First-principles data

compound, case, functional, remark, result
"Cu2O(100) with 5.6 bridging OH per nm² (a model of copper's native oxide), carrying the product of O-H* + CoCp2 → O-Co(C5H5)* + CpH", "reaction Co(C5H5)* + H2 → CoH* + CpH, lateral cell area: 1.43 nm²", r2SCAN+rVV10, not checked against measurements; a bond of the adsorbed molecule is much longer than in the gas; a spin crossing wasn't calculated; the precursor's own reaction is doubtful, activation barrier (from the adsorbed state) 0.61 eV
clean (100) surface of TiN, "reaction [C4H9S]* + TiI4 → I* + [C4H9S]TiI3 at a full inhibitor layer of butanethiol (bound by BuSH → C4H9S* + ½ H2; 5.6 per nm²), 1.78 nm² supercell, gas pressure 10 Pa", transition-state theory on optB88-vdW//r2SCAN+rVV10, "not checked against measurements; from a constrained structure, not a true saddle; its electronic state is in doubt; the final products' energy is unknown; the reference layer relaxed to a lower form; the top may be a constrained point on the way into the layer; with estimated vibrations", "log10 of the net rate per site in s⁻¹, ignoring competing reactions (250 °C) -35.3; log10 of the net rate per site in s⁻¹, ignoring competing reactions (400 °C) -27.8; log10 of the net rate per site in s⁻¹, ignoring competing reactions (550 °C) -22.9"